Computed values

HSE06@PBE gives ordered Ga0.5Al0.5N (space group P3m1) (biaxially strained by +1.5% in the (11-20) plane) a theoretical VBM–CBM gap of 3.68 eV. PBE predicts that D022 VAl3 has a cell volume per atom of 14.7 Å³/atom. PBE gives a nanosheet of GeSe (under an in-plane biaxial strain of +1.5%) a strain energy of 2.913 meV per atom and an average in-plane stress (tensile positive) of 0.669 N/m. PET-OMat-S (machine-learned potential) gives Ti2SiN4 (space group Cc) (remark: doubtful: it relaxed to a cell whose proportions differ from the given one's by over 8%) a lowest zone-center optical phonon frequency (negative if imaginary) of 90.94 cm-1. PBEsol predicts that ScHfCu2 (space group P4/mmm) (+0.5% uniaxial strain along [100]) has a c lattice constant of 6.453 Å, a density of 8.822 g/cc, an avg. NN distance rNN of 2.760 Å, a shortest center-to-vertex distance in the Cu coordination polyhedron of 2.742 Å, a maximum first-shell bond length around copper of 3.349 Å and a mean transverse normal strain of -0.220 %. r²SCAN+rVV10 gives a nanosheet of Sb2S3 a CBM depth below vacuum of 5.17 eV. PET-OMat-S (machine-learned potential) gives Cd4ZnHgTe6 (space group Pm) (+0.75% strain applied along the [010] axis) a strain energy of 0.244 meV per atom and a uniaxial stress (+ tensile, − compressive) of 0.290 GPa. HSE06+D3(BJ) gives a nanosheet of LiCuBr2 (-1% in-plane uniaxial strain perpendicular to the shortest lattice vector) (remark: doubtful: the reference from which the result counts may be unsound) a CBM depth below vacuum of 2.71 eV. PBE predicts that Nb2O5 (space group I4/mmm) has a formation energy of -2.59 eV atom⁻¹. Experiment gives Nb2O5 (phase not stated) a formation enthalpy of -1940 kJ/mol, or -2.87 eV/atom (298 K). GFN1-xTB (tight binding) predicts that zinc-blende AlP (space group F-43m) (-3% biaxial strain in the (110) plane) has a cell volume per atom of 20.7 Å³/atom. r2SCAN predicts that ordered Ta0.5Nb0.5O2 (space group P21/c) (-1.5% strain applied along the [100] axis) has a maximum first-shell bond length around oxygen of 2.097 Å and a mean transverse normal strain of 0.549 %. r2SCAN predicts that TaNbO5 (space group Pm) (under 6 GPa) has a maximum first-shell bond length around tantalum of 2.157 Å and a change in cell volume of -2.670 %.